Simulation summary

## CdS (space group P63mc), +0.5% biaxial strain in the (10-10) plane
GLLB-SC results
direction-averaged hole mass mh (harmonic mean): 0.410 m_0
experiment: unstrained CdS (wurtzite, P63mc): hole mass 0.8 m_e

## trigonal ordered Hg0.25Cd0.75S (space group P3m1)
DFT-LDA results
remark: doubtful: the gap is so narrow that the bands may be inverted
direction-averaged hole mass mh (harmonic mean): 0.136 m_0

## tetragonal KMgSb (space group P4/nmm), -1.5% equibiaxial strain in (001)
DFT (PBEsol) results
remark: doubtful
direction-averaged hole mass mh (harmonic mean): 0.492 m_0

## monoclinic Ga5AlP6 (space group Pm), -1.5% equibiaxial strain in (001)
DFT (PBEsol) results
direction-averaged hole mass mh (harmonic mean): 0.236 m_0
E(ε) − E(0): 5.954 meV per atom
mean in-plane stress (negative in compression): -3.084 GPa

## rhombohedral Mg2BeZnTe4 (space group R3m)
DFT-LDA results
direction-averaged hole mass mh (harmonic mean): 0.348 m_0

## orthorhombic Rb2Se5 (space group P2_12_12_1)
PBEsol+D3(BJ) results
direction-averaged hole mass mh (harmonic mean): 1.445 m_0

## CuPt-type In0.5Ga0.5P, +1.5% equibiaxial strain in (0001), other strain components zero
DFT (PBEsol) results
direction-averaged hole mass mh (harmonic mean): 0.115 m_0

## monoclinic Ga5AlAs6 (space group Cm)
revPBE+D3 results
direction-averaged hole mass mh (harmonic mean): 0.093 m_0

## Na3PO4 (space group I-42m)
DFT (PBE) results
remark: doubtful
direction-averaged hole mass mh (harmonic mean): 7.310 m_0

## orthorhombic SnWO5 (space group Pmc2_1), ε_[001] = +1%, uniaxial
r²SCAN+SOC results
direction-averaged hole mass mh (harmonic mean): 4.899 m_0
E(ε) − E(0): 0.168 meV per atom
uniaxial stress (tension positive): 0.351 GPa

## GeSi3O8 (space group C2/m)
SCAN results
direction-averaged hole mass mh (harmonic mean): 1.264 m_0

## trigonal ordered CuIn0.5Ga0.5O2 (space group P-3m1)
PW91 results
remark: doubtful
direction-averaged hole mass mh (harmonic mean): 3.138 m_0

## tetragonal BaSr2Sn3O9 (space group P4/mmm), +0.8% equibiaxial strain in (001)
DFT (PBEsol) results
remark: doubtful
direction-averaged hole mass mh (harmonic mean): 1.073 m_0

## trigonal Hf2TiO6 (space group P-3m1)
r²SCAN+rVV10 results
direction-averaged hole mass mh (harmonic mean): 0.698 m_0

## tetragonal SrZrO3
DFT (PBE) results
direction-averaged hole mass mh (harmonic mean): 2.304 m_0

## hexagonal InAlO3 (space group P6_3/mmc)
DFT (r2SCAN) results
direction-averaged hole mass mh (harmonic mean): 1.488 m_0

## SnZnO2 (space group P4mm), at 4.5 GPa
rVV10 results
direction-averaged hole mass mh (harmonic mean): 0.610 m_0

## SnMgO2, sheet, -2% biaxial strain in its plane
GLLB-SC results
remark: doubtful
direction-averaged hole mass mh (harmonic mean): 1.598 m_0

## monoclinic Nb2O5 (space group Cm)
WC results
direction-averaged hole mass mh (harmonic mean): 2.057 m_0

## orthorhombic HfSi2O6 (space group C222), shear strain of +1.5% between the [001] and [100] directions
DFT (PBE) results
remark: doubtful
direction-averaged hole mass mh (harmonic mean): 2.027 m_0

## YScIn2N4 (space group Cm), +3% shear strain between [001] and [010]
GLLB-SC results
remark: doubtful
direction-averaged hole mass mh (harmonic mean): 0.639 m_0

## orthorhombic SiCO4 (space group C222_1)
PBE+D3 results
direction-averaged hole mass mh (harmonic mean): 1.943 m_0

## monoclinic TaVSe5 (space group Pm), +2% equibiaxial strain in (001), other strain components zero
DFT-LDA results
remark: doubtful: the gap is so narrow that the bands may be inverted
direction-averaged hole mass mh (harmonic mean): 1.547 m_0

## InGaN2 (space group Cm), -0.5% uniaxial strain along [010]
DFT (PBEsol) results
remark: doubtful: the gap is so narrow that the bands may be inverted
direction-averaged hole mass mh (harmonic mean): 0.154 m_0